Calculated properties

Crystal & Symmetry & Theory & Result \\
\hline
calcium palladium antimonide (CaPdSb₂) & Cmcm, no. 63 & r²SCAN+rVV10 & quadrupole coupling size (Pd) 64.7 MHz; highest NQR line (Pd) 19.2 MHz \\
ruthenium indium silicide (Ru₂InSi) & P4/mmm, no. 123 & DFT (r2SCAN) & quadrupole coupling size (In) 14.1 MHz; highest NQR line (In) 2.35 MHz; field gradient Vzz (Si) -0.96 ×10²¹ V/m²; field gradient's asymmetry (Si) 0.00 \\
intermetallic SrScCu₂ & P4/mmm, no. 123 & DFT (r2SCAN) & quadrupole coupling size (Sc) 16.7 MHz; highest NQR line (Sc) 3.57 MHz; field gradient Vzz (Cu) -2.42 ×10²¹ V/m²; field gradient's asymmetry (Cu) 0.00; quadrupole coupling size (Cu) 12.9 MHz; highest NQR line (Cu) 6.43 MHz \\
beryllium indium fluoride (BeInF₅) & C2/c, no. 15 & DFT (r2SCAN) & quadrupole coupling size (In) 48.6 MHz; highest NQR line (In) 7.82 MHz \\
Ba2TbNbO6 & I4/m & DFT (r2SCAN) & quadrupole coupling size (Nb) 1.53 MHz; highest NQR line (Nb) 0.255 MHz \\
CaRu2Ge2 & I4/mmm & DFT (r2SCAN) & quadrupole coupling size (Ru) 77.5 MHz; highest NQR line (Ru) 23.2 MHz; field gradient Vzz (Ge) 8.01 ×10²¹ V/m²; field gradient's asymmetry (Ge) 0.00; quadrupole coupling size (Ge) 38.0 MHz; highest NQR line (Ge) 6.33 MHz \\
calcium rhodium arsenide (CaRh₅As₂) & Immm, no. 71 & DFT (r2SCAN) & quadrupole coupling size (As) 76.5 MHz; highest NQR line (As) 39.0 MHz \\
cesium potassium thallium fluoride (CsK₂Tl₃F₆) & C2/m, no. 12 & DFT (r2SCAN) & quadrupole coupling size (K) 2.30 MHz; highest NQR line (K) 1.18 MHz \\
(NH4)2MgF4 & P21/c & r²SCAN+rVV10 & quadrupole coupling size (Mg) 1.68 MHz; highest NQR line (Mg) 0.488 MHz \\
calcium scandium telluride (CaSc₂Te₄) & Cmcm, no. 63 & r²SCAN+rVV10 & quadrupole coupling size (Sc) 9.20 MHz; highest NQR line (Sc) 1.97 MHz \\
TaBi₄O₈Cl & P4/mmm, no. 123 & DFT (r2SCAN) & quadrupole coupling size (Cl) 1.58 MHz; highest NQR line (Cl) 0.792 MHz \\
hafnium tantalum molybdenum oxide (HfTaMoO₆) & P-31c, no. 163 & r²SCAN+U & quadrupole coupling size (Ta) 1099 MHz; highest NQR line (Ta) 235 MHz; field gradient Vzz (Mo) 1.09 ×10²¹ V/m²; field gradient's asymmetry (Mo) 0.00; quadrupole coupling size (Mo) 0.579 MHz; highest NQR line (Mo) 0.174 MHz \\
Ru₂CaSiAs & I4mm, no. 107 & DFT (r2SCAN) & quadrupole coupling size (Ru) 49.9 MHz; highest NQR line (Ru) 13.8 MHz; field gradient Vzz (Si) 4.54 ×10²¹ V/m²; field gradient's asymmetry (Si) 0.00; field gradient Vzz (As) 5.75 ×10²¹ V/m²; field gradient's asymmetry (As) 0.00 \\
manganese cobalt arsenide (Mn₃CoAs₂) & P-4m2, no. 115 & DFT (r2SCAN) & quadrupole coupling size (As) 25.0 MHz; highest NQR line (As) 12.7 MHz \\
zirconium gold aluminum nitride (Zr₄AuAlN₂) & P-6m2, no. 187 & DFT (r2SCAN) & quadrupole coupling size (N) 0.217 MHz; highest NQR line (N) 0.163 MHz \\
ordered Ta₀.₅Nb₀.₅Sb₂ & Cm, no. 8 & DFT (r2SCAN) & quadrupole coupling size (Nb) 50.4 MHz; highest NQR line (Nb) 8.33 MHz \\